Computed values

At the DD-PBE0 on HSE06 geometries level, Sc on the Hf site adjacent to Ta on the Hf site in ferroelectric orthorhombic hafnium oxide (charge +1, spin 1/2, about C1 symmetry, nucleus: O with 2 Hf at 2.02 to 2.12 Å and 1 Sc at 2.14 Å, 2.67 Å from the atom with the most spin) (remark: the electron may be partly the host's own) shows an isotropic ¹⁷O HFCC of -6.28 MHz, an A_dip(¹⁷O) (A∥ = A_iso + 2A_dip) of -8.34 MHz and a net spin within the atom's Voronoi cell of 0.047 electrons.
At the r2SCAN on HSE06 geometries level, N on the O site adjacent to Y on the Zr site in monoclinic zirconia in P2_1/c, no. 14 (charge +3, spin 1/2, on the O site with 3 Zr at a mean 2.09 Å, about C1 symmetry, nucleus: O with 1 N at 1.36 Å and 3 Zr at 2.26 to 2.41 Å, 1.36 Å from the atom with the most spin) (remark: in a test radical the isotropic part was over 25% off the all-electron value) shows an isotropic ¹⁷O HFCC of -21.1 MHz and an A_dip(¹⁷O) (A∥ = A_iso + 2A_dip) of -22.3 MHz.
According to DD-PBE0 on HSE06 geometries, Pt on the Al site in sapphire (alumina) (charge -2, spin 1/2, about C1 symmetry, nucleus: O with 3 Al at 1.78 to 1.88 Å, 2.54 Å from the atom with the most spin) (remark: this charge is never the stable one) has an isotropic ¹⁷O HFCC of -31.4 MHz, an A_dip(¹⁷O) (A∥ = A_iso + 2A_dip) of -7.11 MHz, an e²qQ/h for ¹⁷O of 2.68 MHz and a net spin within the atom's Voronoi cell of 0.045 electrons.
At the r2SCAN on HSE06 geometries level, Fe on the Hf site in HZO in Pc, no. 7 (polar orthorhombic phase, Hf and Zr in alternate (001) planes, charge +1, spin 5/2, about C1 symmetry, nucleus: O with 1 Fe at 2.16 Å, 1 Hf at 2.29 Å and 1 Zr at 2.33 Å, 2.16 Å from the atom with the most spin) (remark: a lower, rearranged state exists; in a test radical the isotropic part was over 25% off the all-electron value) shows an isotropic ¹⁷O HFCC of -30.0 MHz and an A_dip(¹⁷O) (A∥ = A_iso + 2A_dip) of -22.0 MHz.